| Formula | Space group | System | Method | Remark | Result | experimental value |
|---|---|---|---|---|---|---|
| MgCdTeSe | P4/mmm | 3 + 3 superlattice | PET-OMAD-S (machine-learned potential) | - | formation energy -0.67 eV/atom | - |
| orthorhombic TiNiSi | Pnma | - | HSE06 | - | formation energy -0.89 eV/atom | - |
| Ca<sub>2</sub>PdIrIn | Pmmm | 1 + 1 superlattice | r²SCAN | - | formation energy -0.66 eV/atom | - |
| Ge<sub>4</sub>SSe<sub>3</sub> | Pm | - | rev-vdW-DF2 | - | formation energy -0.28 eV/atom | - |
| Hf3N | R-3c | - | SCAN+rVV10 | - | density of states within about 0.4 eV of the Fermi level 0.629 states/eV per atom | - |
| cubic SrNbO<sub>3</sub> | - | - | TPSS | - | density of states within about 0.4 eV of the Fermi level 0.242 states/eV per atom | - |
| Nb<sub>6</sub>GeSb | Pm-3 | 1 + 1 superlattice | PBEsol | - | theoretical band gap 0.00 eV | - |
| Ba<sub>3</sub>PtPd<sub>8</sub> | R-3m | - | r²SCAN | - | density of states within about 0.4 eV of the Fermi level 0.609 states/eV per atom | - |
| Mn2Mo2Fe | P4/n | 2 + 2 superlattice | SevenNet-l3i5 (machine-learned potential) | - | formation energy 0.08 eV/atom | - |
| TaRh | Pmma | - | LDA | doubtful: it includes the strain energy of another functional's geometry | formation energy -0.43 eV/atom | - |
| chalcopyrite AgGaS<sub>2</sub> | - | - | SCAN0 | - | theoretical band gap 3.15 eV | band gap = 2.56 eV |
| Ba2Sr2SbBiO | I4mm | 1 + 1 superlattice | MACE-MPA-0 (machine-learned potential) | - | shear modulus (Hill average) 19.10 GPa; Young's modulus (Hill average) 47.71 GPa; elastic constant C11 57.45 GPa; elastic constant C12 17.57 GPa; elastic constant C13 18.45 GPa; elastic constant C33 61.53 GPa | - |
| BSe | - | two-dimensional (2D) nanosheet | r²SCAN+D3(BJ) | - | ionization potential 5.85 eV | - |
| wurtzite-derived Mg<sub>2</sub>SbN<sub>3</sub> | - | - | r²SCAN | - | hole mass (harmonic mean over directions) 0.547 m_e | - |
| W2MnMgO8 | P-1, no. 2 | SL with (m, n) = (2, 2) | PBEsol | not the ground state | largest spin moment on one atom 4.064 μB | - |
| K<sub>2</sub>Al<sub>2</sub>SeS<sub>3</sub> | Cm | - | HSE06 | - | hole mass (harmonic mean over directions) 0.682 m_e | - |